| Compound | Symmetry | System | Method | Result |
|---|---|---|---|---|
| AgAl₅ | C2/m | - | MACE-MPA-0 (machine-learned potential) | isotropic shear modulus μ (Hill approximation) 21.79 GPa; E_Hill 60.08 GPa; ν (Hill average) 0.379; longitudinal sound speed in the polycrystalline material 5.248 km s⁻¹; aggregate shear-wave velocity V_S 2.320 km s⁻¹; Debye temperature from elastic constants 305.6 K |
| wurtzite InN | P63mc | neutral Cu interstitial, 36-atom cell | DFT (LDA) | maximum displacement of a host atom from its unrelaxed position 0.160 Å |
| Ge₂SiP₃ | Cm | free-standing 2D crystal, 2 layers | PBE+D3(BJ) | electron affinity χ 4.13 eV |
| Ga₂CO | R3m | - | DFT (r2SCAN) | atomic volume 12.3 Å^3/atom |
| cubic spinel zinc indate | - | - | DFT-PBEsol | bulk elastic modulus 149 GPa |
| KY₂AgO₄(010) | C2/m | 5.1 Å film | DFT-PBEsol | E_surf 1.31 J/m2 |
| Ti3Ta2Si3 | Ama2 | - | DFT-PBEsol | mean density of states in a window of roughly ±0.4 eV centred on E_F 0.770 states/eV per atom |
| Hf₂Zr₄CN₅ | C2/m | - | PET-MAD-S 1.6 (machine-learned potential) | atomic volume 12.1 Å^3/atom |